1. a single Mg adatom on bare NiSi(010), in the setting Pnma, whose b is the shortest axis: transition-state theory on RPBE with r2SCAN+rVV10's prefactor (remark: the same calculation in r2SCAN+rVV10 missed its lab check on barriers; probably depends on the cell's size; the thin slab distorts; the surface is metastable, as it has a lower form) jump rate per path in the next-easiest direction after the easiest at 25 °C 0.00020 s⁻¹, jump rate per path in the next-easiest direction after the easiest at 100 °C 0.41 s⁻¹, jump rate per path in the next-easiest direction after the easiest at 250 °C 2500 s⁻¹, jump rate per path in the next-easiest direction after the easiest at 400 °C 310000 s⁻¹
2. one adsorbed Ge atom on the bare (110) surface of InAs: transition-state theory on rev-vdW-DF2 with r2SCAN+rVV10's prefactor (remark: the same calculation in r2SCAN+rVV10 missed its lab check on barriers) jump rate per path in the next-easiest direction after the easiest at 25 °C 3.2 s⁻¹, jump rate per path in the next-easiest direction after the easiest at 100 °C 970 s⁻¹, jump rate per path in the next-easiest direction after the easiest at 250 °C 650000 s⁻¹, jump rate per path in the next-easiest direction after the easiest at 400 °C 2.4e+07 s⁻¹
3. Mn/Ru(10-10) (single adatom): transition-state theory on RPBE with PBEsol's prefactor (remark: the same calculation in r2SCAN+rVV10 missed its lab check on barriers; the slab's magnetism may be an artefact) jump rate per path in the next-easiest direction after the easiest at 25 °C 0.044 s⁻¹, jump rate per path in the next-easiest direction after the easiest at 100 °C 26 s⁻¹, jump rate per path in the next-easiest direction after the easiest at 250 °C 37000 s⁻¹, jump rate per path in the next-easiest direction after the easiest at 400 °C 2.1e+06 s⁻¹
4. individual Pd adatom on a bare (-111)-oriented monoclinic ZrO2 substrate: transition-state theory on r2SCAN+rVV10 (remark: this method missed its lab check on barriers) jump rate per path in the next-easiest direction after the easiest at 25 °C 53 s⁻¹, jump rate per path in the next-easiest direction after the easiest at 100 °C 8200 s⁻¹, jump rate per path in the next-easiest direction after the easiest at 250 °C 2.6e+06 s⁻¹, jump rate per path in the next-easiest direction after the easiest at 400 °C 6.2e+07 s⁻¹
5. one adsorbed S atom on the bare (10-10) surface of AlN: transition-state theory on HSE06//r2SCAN+rVV10 with r2SCAN+rVV10's prefactor (remark: the same calculation in r2SCAN+rVV10 missed its lab check on barriers) jump rate per path in the next-easiest direction after the easiest at 25 °C 1.2e-15 s⁻¹, jump rate per path in the next-easiest direction after the easiest at 100 °C 6.1e-10 s⁻¹, jump rate per path in the next-easiest direction after the easiest at 250 °C 0.0020 s⁻¹, jump rate per path in the next-easiest direction after the easiest at 400 °C 7.9 s⁻¹
6. one Fe adatom on bare α-quartz SiO2(0001) with a siloxane-closed (Si–O–Si) termination: transition-state theory on r2SCAN+rVV10 (remark: this method missed its lab check on barriers; a lower route may have been missed; the prefactor is assumed, and may be tenfold off) jump rate per path in the next-easiest direction after the easiest at 25 °C 2.2e+10 s⁻¹, jump rate per path in the next-easiest direction after the easiest at 100 °C 8.6e+10 s⁻¹, jump rate per path in the next-easiest direction after the easiest at 250 °C 4.4e+11 s⁻¹
7. Fe/W(100) (single adatom): transition-state theory on PBEsol with r2SCAN+rVV10's prefactor (remark: the same calculation in r2SCAN+rVV10 missed its lab check on barriers) jump rate per path in the next-easiest direction after the easiest at 25 °C 3.1e-12 s⁻¹, jump rate per path in the next-easiest direction after the easiest at 100 °C 2.2e-07 s⁻¹, jump rate per path in the next-easiest direction after the easiest at 250 °C 0.075 s⁻¹, jump rate per path in the next-easiest direction after the easiest at 400 °C 87 s⁻¹